Computed values

dissociative electron ionisation of an isolated CH₂FCHF₂ molecule giving neutral CHF₂CHF, H⁺ and 2 outgoing electrons, parent molecule: 1,1,2-trifluoroethane | PBE0-D3(BJ)//ωB97X-D3(BJ) | thermodynamic threshold (T = 0 K) 17.74 eV
Cl at the Σ5 (210)[001] symmetric tilt grain boundary in fcc Rh, one solute atom per 0.81 nm² | r²SCAN (remark: only its sign was checked against measurements; the host has moments that may be an artifact) | change in Griffith work of interfacial separation per solute atom (Rice-Wang, negative if embrittling), solute at the energetically preferred site on either fracture surface -3.83 eV | change in the Griffith work of interfacial separation due to the solute (most stable site on either fracture surface) -0.76 J/m^2
zinc-blende GaAs (F-43m), Ca on Ga's site | HSE06 (remark: a lower state may be missing; spin-orbit coupling matters here, and is left out; may be too deep; a charge may not be stable; a less sure level; not checked against measurements) | E(0/+) - E_VBM 0.00 eV | E_CBM - E(0/+) 1.35 eV
amorphous In-Ga-Zn oxide (In:Ga:Zn = 1:3:2), O atom (bonded to 2 In and 1 Ga at 1.82 to 2.22 Å), defect-free, quenched sample 7 | r2SCAN with semicore states (remark: such values missed their lab check; a learned potential made the glass) | ¹⁷O quadrupolar coupling constant C_Q 4.83 MHz
Al2O3 on Al0.25Ga0.75N(0001), N atom (bonded to 4 Ga at 1.93 to 1.95 Å; 1.5 Å into the Al0.25Ga0.75N from the interface at the Ga face (0001) of Al0.25Ga0.75N) in a stack | HSE06 (remark: one small model of the interface; the glass has partly ordered) | IAO atomic charge of nitrogen in the electronic ground state -0.86 e
gaseous ZnMe | ωB97M-V//PBE0-D3(BJ) | multiplicity of the most stable spin state 2
4H-SiC with SiO₂ films on its polar faces (model 2), mean line of the regular O atoms inside the amorphous SiO2 in a stack | PBEsol on HSE06 geometries (remark: one small model of the interface) | site-to-site standard deviation of the initial-state O 1s binding energy shift 0.18 eV
amorphous HfO2 with 6.7 OH per nm², reaction InMe3 → InMe2* + Me* (InMe3 = trimethylindium), 1.19 nm² cell | r2SCAN+rVV10 (remark: this method missed its lab check on barriers; one patch of a glass that a learned potential made; the saddle may be that of another motion) | activation barrier from the adsorbed state 0.33 eV | ETS relative to the separated reactants -0.93 eV